{"formula": "CoPt2Cu", "sg": "R-3m", "xc": "EAM (force field)", "lowest optical phonon at the zone centre (negative if imaginary) [cm⁻¹]": 51.48}
{"formula": "MgZrSn", "sg": "P4/nmm", "xc": "MACE-MPA-0 (machine-learned potential)", "lowest optical phonon at the zone centre (negative if imaginary) [cm⁻¹]": 54.81}
{"formula": "Al1 Pb2 Zr5", "sg": "I4/mcm", "xc": "MACE-MPA-0 (machine-learned potential)", "lowest optical phonon at the zone centre (negative if imaginary) [cm⁻¹]": 52.42}
{"formula": "Cl6 Cr1 Rb1 V1", "sg": "P312", "xc": "DFT (PBEsol)", "lowest optical phonon at the zone centre (negative if imaginary) [cm⁻¹]": 56.96}
{"formula": "Ag3 Au2 Mg2", "sg": "C2/m", "xc": "PET-OMAD-S (machine-learned potential)", "lowest optical phonon at the zone centre (negative if imaginary) [cm⁻¹]": 66.82}
{"formula": "Al1 Fe6 Ga2", "sg": "C2/m", "xc": "SevenNet-l3i5 (machine-learned potential)", "lowest optical phonon at the zone centre (negative if imaginary) [cm⁻¹]": -28.41}
{"formula": "TaNb2Co9", "sg": "R-3m", "xc": "MACE-MPA-0 (machine-learned potential)", "lowest optical phonon at the zone centre (negative if imaginary) [cm⁻¹]": 83.56}
{"formula": "Co1 Fe2 Ni3", "sg": "Cmmm", "xc": "DFT (PBEsol)", "lowest optical phonon at the zone centre (negative if imaginary) [cm⁻¹]": 176.6}